Calculated properties

Q: What does PET-MAD-S 1.6 (machine-learned potential) give for Ge at the Sb position (site 2 of 3) in Al1 As1 Ga3 Sb3 (P1) (1 in 12)?
A: The substitution energy is 0.6 eV.

Task: estimate the PET-OMat-S (machine-learned potential) result for B at the C position (next to 3 Hf, 2 Nb and 1 Ta) in C6 Hf3 Nb1 Ta2 (P-1) (1 in 12).
Answer: substitution energy 0.4 eV

Task: estimate the rVV10 result for InCrS3 (Cmc21).
Answer: hole mass (harmonic mean over directions) 0.637 m_e, shear modulus (Hill average) 21.51 GPa, Young's modulus (Hill average) 56.04 GPa, largest spin moment on one atom 2.825 μB and Poisson's ratio (Hill average) 0.303

Q: What does DFT-r2SCAN give for Bi2 Pd1 Zr6 (P31m)?
A: The lattice constant a is 7.958 Å and the lattice constant c is 3.732 Å.

Q: What does HSEsol give for Ir at the Zr position in O2 Zr1 (P4$_2$/nmc) (1 in 16)?
A: The computed widest gap near the Fermi level is 2.173 eV, the computed gap between filled and empty levels is 2.173 eV, the net spin moment of the cell is 1 μB and the largest spin moment on one atom is 0.585 μB.
As measured, undoped O2 Zr1 (tetragonal, P42/nmc) has a band gap of 5.8 eV.

Q: What does DFT-PBEsol give for In2 Mg1 Sr2 (100) (P4/mbm) (15.8 Å film)?
A: The work function is 2.7 eV.

Task: estimate the DFT-HSE06 result for Cu1 Sb1 Sn1 (11-20) (P3m1) (6.1 Å film).
Answer: computed band gap 0.0 eV

Task: estimate the DFT-HSE06 result for Ta2Co3Au2 (R-3m).
Answer: computed band gap 0.0 eV